Computed values

gas-phase reaction GeMe3(NMe2) → GeMe2(NMe2) + Me by a collision-limit estimate on r2SCAN-D4//PBE0-D3(BJ) (remark: not checked against measurements) => log10 of an upper bound on the high-pressure rate constant in s⁻¹ (200 °C) -13.6, log10 of an upper bound on the high-pressure rate constant in s⁻¹ (300 °C) -8.0, log10 of an upper bound on the high-pressure rate constant in s⁻¹ (400 °C) -4.1